{"formula": "OH-terminated α-cristobalite SiO2(101) with 4.9 single Si-OH groups per nm²", "case": "band of the O-H stretch of OH bonded to La (2 modes per cell) at the reacting site before the step La-O-H* + Hf(NMe2)4 → La-O-Hf(NMe2)3* + HNMe2 (earlier: LaCp3 binds at O-H and loses Cp as CpH, then H2O replaces the grafted group's Cp with OH, releasing CpH (twice)), A_cell = 1.6 nm²", "xc": "rev-vdW-DF2", "remark": "other bonds also changed, which the equation doesn't show", "average length of the bonds undergoing the stretching vibration [Å]": 0.968}
{"formula": "β-Si3N4(0001) functionalized with NH2 at 6.0/nm² and NH at 6.0/nm²", "case": "band of the antisymmetric Si-N stretch of NH bonded to two Si (3 modes per cell) at the reacting site before the step N-H* + HfI4 → N-HfI3* + HI, A_cell = 1.5 nm²", "xc": "rev-vdW-DF2", "average length of the bonds undergoing the stretching vibration [Å]": 1.718}
{"formula": "otherwise H-covered Si(111)", "case": "band of the symmetric Si-H stretch of SiH2 bonded to two Si (one mode per cell) at the reacting site after the step Si2H6(g) → Si2H5* + H* (at two neighbouring top atoms (bare Si and bare Si)), 1.2 nm² cell", "xc": "DFT-PBEsol", "remark": "the product may have lower forms", "average length of the bonds undergoing the stretching vibration [Å]": 1.504}
{"formula": "clean Ru(0001) surface", "case": "band of the symmetric Ru-O stretch of O bonded to C and three Ru (mixed with the motion of the slab's own bonds; skeletal bend at Ru bonded to O and 9 Ru; one mode per cell) at the reacting site before the step OMe* → H2C=O* + H* (earlier: OMe is adsorbed alone), A_cell = 1.0 nm²", "xc": "rev-vdW-DF2", "average length of the bonds undergoing the stretching vibration [Å]": 2.153}